Simulation summary

Q: What does DFT-PBEsol give for MnSe2 (space group Pa-3)?
A: The DOS within ~0.4 eV of E_F is 0.744 states/eV per atom, the spin polarisation near the Fermi level is -86.65 % and the largest single-site spin moment (m_max) is 1.171 μB.
In the lab, MnSe2 (cubic, Pa-3) shows an ordered moment of 5 μB (for Mn, 4.2 K).

Q: What does DFT (LDA) give for Co6TiSiGe5 (space group P6mm) (-1.5% uniaxial strain along [0001])?
A: The DOS within ~0.4 eV of E_F is 0.756 states/eV per atom and the largest single-site spin moment (m_max) is 0.000 μB.

Q: What does DFT-PBE give for Pb3PSb (space group P2) (P2 ordered phase)?
A: The DOS within ~0.4 eV of E_F is 0.368 states/eV per atom.

Q: What does DFT-r2SCAN give for Nb5Ge3 (space group I4/mcm) (+2% biaxial strain in the (001) plane)?
A: The DOS within ~0.4 eV of E_F is 0.418 states/eV per atom, the strain energy is 14.69 meV/atom and the direction-averaged in-plane stress σ_ip (positive for tension) is 6.915 GPa.

Q: What does DFT-PBEsol give for TaTiC (space group Imma) (under biaxial strain of +2.25% in the (001) plane, other dimensions fixed)?
A: The DOS within ~0.4 eV of E_F is 0.675 states/eV per atom, the strain energy is 16.27 meV/atom and the direction-averaged in-plane stress σ_ip (positive for tension) is 8.231 GPa.

Q: What does DFT (LDA) give for Zr2Hf2Se5Te3 (space group Pm) (under biaxial strain of +2.4% in the (100) plane, other dimensions fixed)?
A: The DOS within ~0.4 eV of E_F is 0.199 states/eV per atom.

Q: What does revPBE give for In3Na5O4 (space group Pmm2) (-0.5% uniaxial strain along [010]) (remark: doubtful)?
A: The DOS within ~0.4 eV of E_F is 0.124 states/eV per atom.

Task: estimate the r2SCAN+D4 result for Al3B5As8 (space group Cm) (+2% biaxial strain in the (010) plane, other dimensions held).
Answer: DOS within ~0.4 eV of E_F 0.086 states/eV per atom

Task: estimate the DFT-r2SCAN result for Cd4Cu4AsP3 (space group P-43m).
Answer: DOS within ~0.4 eV of E_F 0.052 states/eV per atom

Q: What does GFN1-xTB (tight binding) give for Si2CGe (space group P3m1) (external pressure of 16 GPa)?
A: The DOS within ~0.4 eV of E_F is 0.254 states/eV per atom.

Task: estimate the DFT (LDA) result for NbZr2Hf4N7 (space group C2/m) (under uniaxial strain of +3% in the [001] direction).
Answer: DOS within ~0.4 eV of E_F 0.337 states/eV per atom

Q: What does DFT-PBEsol give for CsCl-type ScMg?
A: The DOS within ~0.4 eV of E_F is 1.114 states/eV per atom.